{"compound": "RhH(PF₃)₃ + HCl → RhH₂Cl(PF₃)₃ (gas phase, oxidative addition)", "method": "ωB97X-D3(BJ)", "Cl-H distance (broken bond, in the product) [Å]": 2.99, "Cl-H Mayer bond order (broken bond, in the product)": 0.00, "Rh-Cl distance (new bond in the product) [Å]": 2.42, "Rh-Cl Mayer bond order (new bond in the product)": 0.80, "Rh-H distance (new bond in the product) [Å]": 1.58, "Rh-H Mayer bond order (new bond in the product)": 0.79}